SrV2P4O14 in P-1, -1.5% uniaxial strain along [010] by PBEsol -> longest distance from V to its first shell of neighbours 2.092 Å, mean transverse strain 0.895 %
orthorhombic NbVP2 (niobium vanadium phosphide) in Imm2, biaxially strained by -4.5% in the (001) plane by PBE -> longest distance from V to its first shell of neighbours 2.387 Å, strain normal to the (001) plane 5.016 %
orthorhombic TaV2W3 intermetallic in Cmmm, uniaxially strained by -0.75% along [100] by LDA -> longest distance from V to its first shell of neighbours 3.078 Å, mean transverse strain 0.263 %
orthorhombic VSe (vanadium monoselenide) in Cmcm by PBEsol -> longest distance from V to its first shell of neighbours 2.571 Å
monoclinic TiV3O8 (titanium vanadium oxide) in Cm, biaxially strained by -1.2% in the (001) plane by r²SCAN -> longest distance from V to its first shell of neighbours 2.078 Å, strain normal to the (001) plane 1.175 %
VTaSe4 in Cmmm, +0.75% uniaxial strain along [001] by PBE -> longest distance from V to its first shell of neighbours 2.606 Å, mean transverse strain -0.212 %
orthorhombic ordered VSn0.5Ge0.5 in Pmmm, at 12 gigapascals by PBEsol -> longest distance from V to its first shell of neighbours 2.953 Å, change in volume -7.057 %
orthorhombic VOCl (vanadium(III) oxide chloride) in Pmmn, biaxially strained by +2.25% in the (001) plane by r2SCAN+D3(BJ) -> longest distance from V to its first shell of neighbours 2.380 Å, strain normal to the (001) plane -2.284 %
monoclinic ScVAs3I3 in Pm, biaxially strained by +2.4% in the (001) plane by PBE+D3(BJ) -> longest distance from V to its first shell of neighbours 3.074 Å, strain normal to the (001) plane -2.239 %
alpha-vanadium(V) oxide, biaxially strained by -2.4% in the (001) plane by r²SCAN -> longest distance from V to its first shell of neighbours 2.014 Å, strain normal to the (001) plane 5.537 %
orthorhombic Li3VO4 (lithium orthovanadate) in Pmn2_1 by PBE -> longest distance from V to its first shell of neighbours 1.733 Å